crystal & space group & theory & ΔEf [eV/atom] \\
\hline
SrPb2Cl6 & P-62m, no. 189 & r²SCAN+rVV10 & -1.94 \\